crystal, space group, method, softest optical mode frequency at q = 0 (negative if unstable) [cm-1]
BaCaHf2O6, Amm2, MACE-MPA-0 (machine-learned potential), -85.17